Calculated properties

Within r2SCAN meta-GGA, an O atom (bonded to 2 Ga; 2.99 Å from the defect) at an O vacancy holding one H (charge -1; as H on metal; the missing O was bonded to 2 Ga and 1 Zn; nearest metals Ga at 1.3 Å, Ga at 1.7 Å, Zn at 2.1 Å, Ga at 3.0 Å and Ga at 3.5 Å) in amorphous In-Ga-Zn oxide (In:Ga:Zn = 1:4:1) (remark: not checked against measurements; a learned potential made the glass; metals trap two of the electrons, and in HSE06 such forms are almost never as stable as charge +1; without the cell's charged background, about 0.2 eV higher per unit of positive charge; with the core hole its sign may differ) is found to have an initial-state O 1s core-level shift (CLS) from the mean O binding energy in the defect-free film of -0.40 eV and an initial-state O 1s core-level shift (CLS) from the same atom's binding energy in the pristine structure of -0.07 eV.

Within r2SCAN meta-GGA, an O atom (bonded to 2 In and 1 Zn; 3.69 Å from the defect) at interstitial H (charge -1; as a hydroxyl; nearest metals Ga at 2.3 Å, Zn at 2.6 Å, Ga at 2.6 Å, In at 2.8 Å and In at 2.8 Å) in a-InGaZnO (In:Ga:Zn = 2:1:3) (remark: not checked against measurements; a learned potential made the glass; metals trap two of the electrons, and in HSE06 such forms are almost never as stable as charge +1; includes a lasting rearrangement of the glass; without the cell's charged background, about 0.2 eV higher per unit of positive charge; with the core hole its sign may differ) is found to have an initial-state O 1s core-level shift (CLS) from the mean O binding energy in the defect-free film of -0.61 eV and an initial-state O 1s core-level shift (CLS) from the same atom's binding energy in the pristine structure of -0.10 eV.

An O atom (bonded to 4 In; 2.75 Å from the defect) at interstitial H (charge -1; as H on metal; nearest metals In at 1.9 Å, In at 2.0 Å, In at 2.2 Å, In at 3.0 Å and Zn at 3.3 Å) in amorphous In-Zn-O with In:Zn = 2:1 was studied in r2SCAN meta-GGA (remark: not checked against measurements; a learned potential made the glass; usually not the lowest form at this charge; includes a lasting rearrangement of the glass; without the cell's charged background, about 0.2 eV higher per unit of positive charge; with the core hole its sign may differ), where its initial-state O 1s core-level shift (CLS) from the mean O binding energy in the defect-free film equals 0.36 eV and its initial-state O 1s core-level shift (CLS) from the same atom's binding energy in the pristine structure equals 0.11 eV.

Within r2SCAN meta-GGA, an O atom (neighbours Zn at 1.95 Å (which has 4 O), Zn at 1.95 Å (4 O), Zn at 2.03 Å (5 O), Zn at 2.29 Å (4 O); 3.33 Å from the defect) at an O vacancy holding one H (charge +1; as H on metal; the missing O was bonded to 1 In and 3 Zn; nearest metals Zn at 2.1 Å, Zn at 2.2 Å, Zn at 2.4 Å, In at 2.4 Å and Zn at 3.1 Å) in amorphous In-Zn-O with In:Zn = 1:5 (remark: not checked against measurements; a learned potential made the glass; without the cell's charged background, about 0.2 eV higher per unit of positive charge; with the core hole its sign may differ) is found to have an initial-state O 1s core-level shift (CLS) from the mean O binding energy in the defect-free film of 0.14 eV and an initial-state O 1s core-level shift (CLS) from the same atom's binding energy in the pristine structure of 0.82 eV.

An O atom (bonded to 1 Ga and 3 Zn; 3.02 Å from the defect) at interstitial H (charge +1; as a hydroxyl; nearest metals Ga at 2.4 Å, Ga at 2.5 Å, Zn at 2.6 Å, Zn at 2.7 Å and Ga at 2.9 Å) in amorphous In-Ga-Zn oxide (In:Ga:Zn = 1:3:6) was studied in r2SCAN meta-GGA (remark: not checked against measurements; a learned potential made the glass; without the cell's charged background, about 0.2 eV higher per unit of positive charge; with the core hole its sign may differ), where its initial-state O 1s core-level shift (CLS) from the mean O binding energy in the defect-free film equals 0.03 eV and its initial-state O 1s core-level shift (CLS) from the same atom's binding energy in the pristine structure equals 0.09 eV.

An O atom (bonded to 3 Ga; 2.99 Å from the defect) (the higher in shift of 2 such) at interstitial H (charge -1; as H on metal; nearest metals Ga at 1.6 Å, Zn at 1.9 Å, Ga at 3.0 Å, Ga at 3.2 Å and Ga at 3.2 Å) in amorphous Ga-Zn-O with Ga:Zn = 5:1 was studied in r2SCAN meta-GGA (remark: not checked against measurements; a learned potential made the glass; usually not the lowest form at this charge; without the cell's charged background, about 0.2 eV higher per unit of positive charge; with the core hole its sign may differ), where its initial-state O 1s core-level shift (CLS) from the mean O binding energy in the defect-free film equals 0.27 eV and its initial-state O 1s core-level shift (CLS) from the same atom's binding energy in the pristine structure equals 0.06 eV.

An O atom (bonded to 1 In and 2 Ga; 3.77 Å from the defect) at interstitial H (charge -1; as a hydroxyl; nearest metals Ga at 2.4 Å, Ga at 2.7 Å, In at 2.7 Å, Ga at 2.8 Å and In at 3.2 Å) in amorphous In-Ga oxide (In:Ga = 1:5) was studied in r2SCAN meta-GGA (remark: not checked against measurements; a learned potential made the glass; it may ionize in a larger cell; metals trap two of the electrons, and in HSE06 such forms are almost never as stable as charge +1; without the cell's charged background, about 0.2 eV higher per unit of positive charge; with the core hole its sign may differ), where its initial-state O 1s core-level shift (CLS) from the mean O binding energy in the defect-free film equals -0.23 eV and its initial-state O 1s core-level shift (CLS) from the same atom's binding energy in the pristine structure equals -0.05 eV.

An O atom (bonded to 2 In and 1 Ga; 3.58 Å from the defect) at an O vacancy (charge +2; the missing O was bonded to 2 In and 1 Ga; nearest metals Ga at 2.0 Å, In at 2.3 Å, In at 2.6 Å, Ga at 2.9 Å and Ga at 3.7 Å) in amorphous In-Ga oxide (In:Ga = 2:1) was studied in r2SCAN meta-GGA (remark: not checked against measurements; a learned potential made the glass; without the cell's charged background, about 0.2 eV higher per unit of positive charge; with the core hole its sign may differ), where its initial-state O 1s core-level shift (CLS) from the mean O binding energy in the defect-free film equals 0.13 eV and its initial-state O 1s core-level shift (CLS) from the same atom's binding energy in the pristine structure equals 0.11 eV.